Calculated properties

compound & symmetry & theory & remark & electron effective mass [m0] \\
\hline
BiSb3STe5 & R3m & SCAN+rVV10 & doubtful: the gap is so narrow that the bands may be inverted & 0.11 \\
Mg$_2$Zn$_2$S$_3$Te & No. 38 & r2SCAN+D3(BJ) & - & 0.23 \\
Rb2YScSe4 & P2/m & mTASK & doubtful & 0.94 \\
CaHgO$_2$ & No. 194 & DFT-PBEsol & - & 0.58 \\
K$_4$H$_4$Te$_3$S & No. 1 & rev-vdW-DF2 & - & 0.19 \\
TeSO$_6$ & No. 148 & DFT (LDA) & - & 0.52 \\
RaMgPH & No. 156 & DFT-PBEsol & - & 0.32 \\
AgAl$_2$O$_3$Cl & No. 8 & DFT (r2SCAN) & - & 0.41 \\
CaAgTeCl & No. 166 & rVV10 & - & 0.24 \\
NaLi$_2$Sb & No. 160 & DFT (LDA) & - & 0.14 \\
Rb$_4$K$_4$SeS$_3$ & No. 6 & DFT (r2SCAN) & - & 0.31 \\
YCuHfS$_4$ & No. 74 & GAM & - & 0.24 \\